PBE0-D3(BJ)/SMD//B3LYP-D4 predicts that the aqueous cleavage of the Si-Si bond of Si(OH)F2-SiH3 (a cluster model of silicon) by water (3 further explicit waters, in pure water, associative path) (remark: this method missed its lab check; the change with temperature is unreliable) has a per-bond log10 TST rate (rate in s⁻¹) in water alone at T = 80 °C of -1.9 and a per-bond log10 TST rate (rate in s⁻¹) in water alone at T = 160 °C of -0.7.
PW6B95-D3(BJ)//ωB97X-D3(BJ) gives the bimolecular gas-phase abstraction step H + SiH(CH₃)₃ → SiH(CH₂)(CH₃)₂ + H₂ (remark: the same calculation in ωB97M-V missed its lab check on activation energies) a H(TS) − H(separated reactants) at 298 K on the doublet (S = 1/2) surface of 28.4 kJ mol⁻¹.